DFT results

BePd<sub>3</sub>Sc in Pm-3m by DFT-r2SCAN → heat of formation -0.56 eV per atom
VMoO<sub>6</sub>H in P1 by an optimally tuned hybrid (PBE-based) → optimally tuned short-range exact-exchange fraction 28.8 %, ⟨r²⟩ − ⟨r⟩² of the Wannier function used for tuning 0.92 Å²
TlPtK in P2<sub>1</sub>/m, spin polarization neglected by DFT-r2SCAN → volume per atom 30.1 Å³ per atom
ThBe<sub>2</sub>B<sub>2</sub>O<sub>7</sub> in Pmn2<sub>1</sub> by DFT-HSE06 → computed band gap 6.47 eV
In<sub>3</sub>SeS<sub>2</sub> in Cm by r²SCAN+rVV10 → net magnetization 0.00 μB per atom
PdRb<sub>2</sub>C<sub>2</sub> in Pnnm by r²SCAN+rVV10 → mass per unit volume 3.86 g/cm³, energy above the convex hull of competing phases 12 meV atom⁻¹, E<sub>coh</sub> 4.32 eV per atom
Rh<sub>2</sub>MgSi<sub>2</sub> in I4/mmm by DFT-PBE → net magnetization 0.00 μB per atom
SnCa<sub>2</sub>PBr<sub>5</sub> in P3m1 by r²SCAN+rVV10 → heat of formation -1.61 eV per atom
ZrSn(BO3)2 in R-3 by DFT-HSE06 → computed band gap 4.59 eV
PdScP in F-43m by r²SCAN, of the electrons alone, at long wavelengths → refractive index anisotropy (Δn) 0.000, refractive index n 3.841
CdLu<sub>2</sub>O<sub>2</sub>Br<sub>4</sub> in P-3m1 by DFT-r2SCAN → net magnetization 0.00 μB per atom
Sn<sub>4</sub>MgLi in P4/mmm by r²SCAN, from the optical spectrum → plasma frequency of the Drude term 6.35 eV
PtIrTc in Cmcm by DFT-PBEsol → mass per unit volume 18.82 g/cm³, Fermi-level density of states 0.73 per eV per atom
AuKTe in P6<sub>3</sub>/mmc by HSE06+D3 → computed band gap 0.13 eV
TiZrN in Imma by PBEsol with the coupling to phonons → γ 3.93 mJ/(mol K²)
HgTl<sub>4</sub>I<sub>6</sub> in P4/mnc by r²SCAN+rVV10 → heat of formation -0.64 eV per atom
ordered K<sub>0.5</sub>Li<sub>0.5</sub>N<sub>3</sub> in I222 by DFT-r2SCAN → heat of formation -0.14 eV per atom
InKBr<sub>2</sub> in P4/mmm by r²SCAN+rVV10 → mass per unit volume 3.72 g/cm³, energy above the convex hull of competing phases 33 meV atom⁻¹, E<sub>coh</sub> 2.96 eV per atom
HgMgCa in Pnma by DFT-r2SCAN → flat-surface absorptance averaged over the solar spectrum 28 %, −ε′/ε″ (350 nm) 1.10, R(350 nm) 59 %, visible light transmittance of a film 10 nm thick 32 %, variation of reflectance R with polarisation at 350 nm 19 points, ratio of the second-largest to the largest principal plasma energy 0.82
HfOS in P213 by DFT-HSE06 → computed band gap 4.01 eV
BeMg<sub>2</sub>P<sub>2</sub> in P3m1 by DFT-HSE06 → computed lowest direct bandgap 2.68 eV
ZrAsTe in P4/nmm by r²SCAN+rVV10 → volume per atom 22.3 Å³ per atom
InTlCu in F-43m by isotropic Eliashberg theory in PBEsol → superconducting critical temperature T<sub>c</sub> from the isotropic Eliashberg equations 0.2 K
WTa in Pm-3m by PBEsol, fully quasi-harmonic → average linear CTE at 300 K from full quasi-harmonic PBEsol calculations 5.5 ×10⁻⁶ K⁻¹